Calculated properties

Formula; System; Functional; Distance from the Cu atom to its nearest neighbour, O (charge +3) [Å]; Distance from the Cu atom to its nearest neighbour, O (charge +2) [Å]; Distance from the Cu atom to its nearest neighbour, O (charge +1) [Å]
beta-Ga2O3; Cu interstitial defect (Cu_i); DD-RSH-CAM; 1.81; 1.79; 1.80